1. ClLaTe (P4/nmm, tetragonal), conduction electrons: HSE06 + spin-orbit coupling S at carrier concentration 1e+18 cm⁻³ and T = 600 K -466 uV/K, S at carrier concentration 1e+19 cm⁻³ and T = 600 K -272 uV/K, S at carrier concentration 1e+20 cm⁻³ and T = 600 K -104 uV/K
2. S2Se (C2, monoclinic), holes: HSE06 + spin-orbit coupling S at carrier concentration 1e+18 cm⁻³ and T = 600 K 630 uV/K, S at carrier concentration 1e+19 cm⁻³ and T = 600 K 432 uV/K, S at carrier concentration 1e+20 cm⁻³ and T = 600 K 240 uV/K, S at carrier concentration 1e+21 cm⁻³ and T = 600 K 93 uV/K
3. InNi2SbTi2 (I-42d, tetragonal), holes: HSE06 + spin-orbit coupling S at carrier concentration 1e+18 cm⁻³ and T = 600 K 124 uV/K, S at carrier concentration 1e+19 cm⁻³ and T = 600 K 530 uV/K, S at carrier concentration 1e+20 cm⁻³ and T = 600 K 354 uV/K, S at carrier concentration 1e+21 cm⁻³ and T = 600 K 163 uV/K
4. CsCa(CO3)F (P-62m), holes: HSE06 + spin-orbit coupling (remark: The holes are so heavy that they may hop rather than move in bands, which the calculation assumes) S at carrier concentration 1e+18 cm⁻³ and T = 600 K 727 uV/K, S at carrier concentration 1e+19 cm⁻³ and T = 600 K 529 uV/K, S at carrier concentration 1e+20 cm⁻³ and T = 600 K 330 uV/K, S at carrier concentration 1e+21 cm⁻³ and T = 600 K 122 uV/K
5. Ge3SeTe2 (P-3m1, trigonal), holes: r2SCAN + spin-orbit coupling (remark: The undoped crystal's own electrons and holes change the coefficient by 10 μV/K or more up to 10¹⁸ per cm³ at 300 K, up to 10¹⁹ at 600 K and up to 10²⁰ at 900 K, and the second set's often at heavier doping and lower temperature too. Those values hang on the gap, and on giving electrons and holes the same relaxation time. r2SCAN usually makes a gap too narrow. HSE06 gives these bands a gap of 0.29 eV) S at carrier concentration 1e+18 cm⁻³ and T = 600 K 84 uV/K, S at carrier concentration 1e+19 cm⁻³ and T = 600 K 150 uV/K, S at carrier concentration 1e+20 cm⁻³ and T = 600 K 152 uV/K
6. YZnPO (R-3m), electrons: r2SCAN + spin-orbit coupling S at carrier concentration 1e+18 cm⁻³ and T = 600 K -703 uV/K, S at carrier concentration 1e+19 cm⁻³ and T = 600 K -505 uV/K, S at carrier concentration 1e+20 cm⁻³ and T = 600 K -308 uV/K, S at carrier concentration 1e+21 cm⁻³ and T = 600 K -124 uV/K
7. As2Ca2Mg (Cmc2_1, orthorhombic), conduction electrons: r2SCAN + spin-orbit coupling S at carrier concentration 1e+18 cm⁻³ and T = 600 K -504 uV/K, S at carrier concentration 1e+19 cm⁻³ and T = 600 K -309 uV/K, S at carrier concentration 1e+20 cm⁻³ and T = 600 K -135 uV/K, S at carrier concentration 1e+21 cm⁻³ and T = 600 K -59 uV/K
8. h-InO3Y, conduction electrons: HSE06 + spin-orbit coupling S at carrier concentration 1e+18 cm⁻³ and T = 600 K -467 uV/K, S at carrier concentration 1e+19 cm⁻³ and T = 600 K -272 uV/K, S at carrier concentration 1e+20 cm⁻³ and T = 600 K -109 uV/K
9. rock salt PbSe (Fm-3m, cubic), holes: HSE06 + spin-orbit coupling S at carrier concentration 1e+18 cm⁻³ and T = 600 K 74 uV/K, S at carrier concentration 1e+19 cm⁻³ and T = 600 K 200 uV/K, S at carrier concentration 1e+20 cm⁻³ and T = 600 K 119 uV/K
10. BiLaO2Te (I4mm, tetragonal), holes: HSE06 + spin-orbit coupling S at carrier concentration 1e+18 cm⁻³ and T = 600 K 737 uV/K, S at carrier concentration 1e+19 cm⁻³ and T = 600 K 539 uV/K, S at carrier concentration 1e+20 cm⁻³ and T = 600 K 341 uV/K, S at carrier concentration 1e+21 cm⁻³ and T = 600 K 148 uV/K
11. ordered Sr0.5Ca0.5O2 (C2, monoclinic), conduction electrons: r2SCAN + spin-orbit coupling S at carrier concentration 1e+18 cm⁻³ and T = 600 K -706 uV/K, S at carrier concentration 1e+19 cm⁻³ and T = 600 K -508 uV/K, S at carrier concentration 1e+20 cm⁻³ and T = 600 K -311 uV/K, S at carrier concentration 1e+21 cm⁻³ and T = 600 K -129 uV/K
12. Cu3Sb4Y3 (I-43d, cubic), holes: r2SCAN + spin-orbit coupling (remark: The undoped crystal's own electrons and holes change the coefficient by 10 μV/K or more up to 10¹⁹ per cm³ at 600 K and up to 10²⁰ at 900 K, and the second set's often at heavier doping and lower temperature too. Those values, of which some even have their sign reversed, hang on the gap, and on giving electrons and holes the same relaxation time. r2SCAN usually makes a gap too narrow. HSE06 gives these bands a gap of 0.51 eV) S at carrier concentration 1e+18 cm⁻³ and T = 600 K -83 uV/K, S at carrier concentration 1e+19 cm⁻³ and T = 600 K 320 uV/K, S at carrier concentration 1e+20 cm⁻³ and T = 600 K 254 uV/K, S at carrier concentration 1e+21 cm⁻³ and T = 600 K 90 uV/K
13. BeMgS2 (I-42d, tetragonal), conduction electrons: r2SCAN + spin-orbit coupling S at carrier concentration 1e+18 cm⁻³ and T = 600 K -470 uV/K, S at carrier concentration 1e+19 cm⁻³ and T = 600 K -275 uV/K, S at carrier concentration 1e+20 cm⁻³ and T = 600 K -108 uV/K
14. BiInTe3 (P21/m), holes: HSE06 + spin-orbit coupling S at carrier concentration 1e+18 cm⁻³ and T = 600 K -79 uV/K, S at carrier concentration 1e+19 cm⁻³ and T = 600 K 145 uV/K, S at carrier concentration 1e+20 cm⁻³ and T = 600 K 216 uV/K, S at carrier concentration 1e+21 cm⁻³ and T = 600 K 80 uV/K
15. Na2PtS2 (Cmc2_1, orthorhombic), holes: r2SCAN + spin-orbit coupling (remark: The undoped crystal's own electrons and holes change the coefficient by 10 μV/K or more up to 10¹⁸ per cm³ at 900 K, and the second set's often at heavier doping and lower temperature too. Those values hang on the gap, and on giving electrons and holes the same relaxation time. r2SCAN usually makes a gap too narrow. HSE06 gives these bands a gap of 2.26 eV) S at carrier concentration 1e+18 cm⁻³ and T = 600 K 802 uV/K, S at carrier concentration 1e+19 cm⁻³ and T = 600 K 604 uV/K, S at carrier concentration 1e+20 cm⁻³ and T = 600 K 406 uV/K, S at carrier concentration 1e+21 cm⁻³ and T = 600 K 209 uV/K
16. AlCu4 (P2_13, cubic), holes: HSE06 + spin-orbit coupling S at carrier concentration 1e+18 cm⁻³ and T = 600 K 3 uV/K, S at carrier concentration 1e+19 cm⁻³ and T = 600 K 3 uV/K, S at carrier concentration 1e+20 cm⁻³ and T = 600 K 3 uV/K, S at carrier concentration 1e+21 cm⁻³ and T = 600 K 3 uV/K
17. BaReH9 (P63/mmc), holes: r2SCAN + spin-orbit coupling S at carrier concentration 1e+18 cm⁻³ and T = 600 K 580 uV/K, S at carrier concentration 1e+19 cm⁻³ and T = 600 K 384 uV/K, S at carrier concentration 1e+20 cm⁻³ and T = 600 K 208 uV/K, S at carrier concentration 1e+21 cm⁻³ and T = 600 K 99 uV/K
18. CaGeO5Zr (P-1, triclinic), conduction electrons: HSE06 + spin-orbit coupling S at carrier concentration 1e+18 cm⁻³ and T = 600 K -505 uV/K, S at carrier concentration 1e+19 cm⁻³ and T = 600 K -309 uV/K, S at carrier concentration 1e+20 cm⁻³ and T = 600 K -134 uV/K, S at carrier concentration 1e+21 cm⁻³ and T = 600 K -38 uV/K
19. stannite-type CdCu2SnTe4, holes: HSE06 + spin-orbit coupling S at carrier concentration 1e+18 cm⁻³ and T = 600 K 461 uV/K, S at carrier concentration 1e+19 cm⁻³ and T = 600 K 330 uV/K, S at carrier concentration 1e+20 cm⁻³ and T = 600 K 156 uV/K, S at carrier concentration 1e+21 cm⁻³ and T = 600 K 56 uV/K
20. TaRuP (Pnma), holes: HSE06 + spin-orbit coupling S at carrier concentration 1e+18 cm⁻³ and T = 600 K -4 uV/K, S at carrier concentration 1e+19 cm⁻³ and T = 600 K -4 uV/K, S at carrier concentration 1e+20 cm⁻³ and T = 600 K -4 uV/K, S at carrier concentration 1e+21 cm⁻³ and T = 600 K -2 uV/K
21. LiInGeO4 (Pnma), electrons: HSE06 + spin-orbit coupling S at carrier concentration 1e+18 cm⁻³ and T = 600 K -446 uV/K, S at carrier concentration 1e+19 cm⁻³ and T = 600 K -253 uV/K, S at carrier concentration 1e+20 cm⁻³ and T = 600 K -93 uV/K
22. Ag2GeS3SeSr (P1, triclinic), holes: HSE06 + spin-orbit coupling S at carrier concentration 1e+18 cm⁻³ and T = 600 K 478 uV/K, S at carrier concentration 1e+19 cm⁻³ and T = 600 K 283 uV/K, S at carrier concentration 1e+20 cm⁻³ and T = 600 K 115 uV/K
23. Ag2GeP2 (I-42d, tetragonal), conduction electrons: r2SCAN + spin-orbit coupling (remark: The undoped crystal's own electrons and holes change the coefficient by 10 μV/K or more up to 10¹⁹ per cm³ at 300 K, up to 10¹⁹ at 600 K and up to 10²⁰ at 900 K, and the second set's often at heavier doping and lower temperature too. Those values hang on the overlap, and on giving electrons and holes the same relaxation time. r2SCAN can close a real gap. HSE06 gives these bands a gap of 0.19 eV) S at carrier concentration 1e+18 cm⁻³ and T = 600 K -13 uV/K, S at carrier concentration 1e+19 cm⁻³ and T = 600 K -53 uV/K, S at carrier concentration 1e+20 cm⁻³ and T = 600 K -72 uV/K
24. FOSc (P2_1/c, monoclinic), holes: HSE06 + spin-orbit coupling S at carrier concentration 1e+18 cm⁻³ and T = 600 K 823 uV/K, S at carrier concentration 1e+19 cm⁻³ and T = 600 K 624 uV/K, S at carrier concentration 1e+20 cm⁻³ and T = 600 K 426 uV/K, S at carrier concentration 1e+21 cm⁻³ and T = 600 K 230 uV/K
25. Be2N3P (Cmc2_1, orthorhombic), conduction electrons: r2SCAN + spin-orbit coupling S at carrier concentration 1e+18 cm⁻³ and T = 600 K -529 uV/K, S at carrier concentration 1e+19 cm⁻³ and T = 600 K -334 uV/K, S at carrier concentration 1e+20 cm⁻³ and T = 600 K -167 uV/K, S at carrier concentration 1e+21 cm⁻³ and T = 600 K -106 uV/K
26. NASICON-type AgO12P3Sn2, holes: r2SCAN + spin-orbit coupling (remark: The holes are so heavy that they may hop rather than move in bands, which the calculation assumes) S at carrier concentration 1e+18 cm⁻³ and T = 600 K 770 uV/K, S at carrier concentration 1e+19 cm⁻³ and T = 600 K 571 uV/K, S at carrier concentration 1e+20 cm⁻³ and T = 600 K 373 uV/K, S at carrier concentration 1e+21 cm⁻³ and T = 600 K 175 uV/K
27. Br3CaRb (Pnma, orthorhombic), holes: r2SCAN + spin-orbit coupling S at carrier concentration 1e+18 cm⁻³ and T = 600 K 758 uV/K, S at carrier concentration 1e+19 cm⁻³ and T = 600 K 560 uV/K, S at carrier concentration 1e+20 cm⁻³ and T = 600 K 363 uV/K, S at carrier concentration 1e+21 cm⁻³ and T = 600 K 176 uV/K
28. ordered Sn0.25Ge0.75Te (Pmn2_1, orthorhombic), holes: HSE06 + spin-orbit coupling S at carrier concentration 1e+18 cm⁻³ and T = 600 K 564 uV/K, S at carrier concentration 1e+19 cm⁻³ and T = 600 K 376 uV/K, S at carrier concentration 1e+20 cm⁻³ and T = 600 K 202 uV/K, S at carrier concentration 1e+21 cm⁻³ and T = 600 K 79 uV/K
29. AgO8RhS2 (C2/m, monoclinic), conduction electrons: r2SCAN + spin-orbit coupling S at carrier concentration 1e+18 cm⁻³ and T = 600 K -776 uV/K, S at carrier concentration 1e+19 cm⁻³ and T = 600 K -578 uV/K, S at carrier concentration 1e+20 cm⁻³ and T = 600 K -380 uV/K, S at carrier concentration 1e+21 cm⁻³ and T = 600 K -184 uV/K
30. BaGaGeNSr (P2_1/m, monoclinic), holes: HSE06 + spin-orbit coupling S at carrier concentration 1e+18 cm⁻³ and T = 600 K 256 uV/K, S at carrier concentration 1e+19 cm⁻³ and T = 600 K 337 uV/K, S at carrier concentration 1e+20 cm⁻³ and T = 600 K 165 uV/K, S at carrier concentration 1e+21 cm⁻³ and T = 600 K 31 uV/K
31. C2CdO4 (P2_1/c, monoclinic), conduction electrons: r2SCAN + spin-orbit coupling S at carrier concentration 1e+18 cm⁻³ and T = 600 K -821 uV/K, S at carrier concentration 1e+19 cm⁻³ and T = 600 K -622 uV/K, S at carrier concentration 1e+20 cm⁻³ and T = 600 K -424 uV/K, S at carrier concentration 1e+21 cm⁻³ and T = 600 K -229 uV/K
32. Ca3N6W2 (I4/mmm, tetragonal), holes: r2SCAN + spin-orbit coupling (remark: The undoped crystal's own electrons and holes change the coefficient by 10 μV/K or more up to 10²¹ per cm³ at 300 K, up to 10²¹ at 600 K and up to 10²¹ at 900 K, and the second set's often at heavier doping and lower temperature too. Those values hang on the overlap, and on giving electrons and holes the same relaxation time. r2SCAN can close a real gap. HSE06 gives these bands no gap) S at carrier concentration 1e+18 cm⁻³ and T = 600 K 5 uV/K, S at carrier concentration 1e+19 cm⁻³ and T = 600 K 5 uV/K, S at carrier concentration 1e+20 cm⁻³ and T = 600 K 5 uV/K, S at carrier concentration 1e+21 cm⁻³ and T = 600 K 8 uV/K